With rVV10, we obtain for tetragonal PbCdS2 (P4/mmm) a density of states within about 0.2 eV of the Fermi level of 0.145 states/eV per atom, a shear modulus (Hill average) of 28.90 GPa, a Young's modulus (Hill average) of 74.68 GPa, an elastic constant C11 of 97.06 GPa, an elastic constant C12 of 55.09 GPa and an elastic constant C13 of 27.58 GPa.